First-principles data

* diamond cubic Si in Fd-3m, No. 227, defect pair of substitutional Ge and substitutional Zn, charge 0, spin 1, about Cs symmetry, nucleus: Si with 4 Si at 2.36 Å, 3.83 Å from the atom with the most spin, mean of 2 alike: r²SCAN on HSE06 geometries (remark: the ground state is unsure; the isotropic part lacks core polarization) ²⁹Si isotropic hf coupling (Axx + Ayy + Azz)/3 -7.80 MHz, anisotropic ²⁹Si hyperfine constant b (A∥ = a + 2b) -2.31 MHz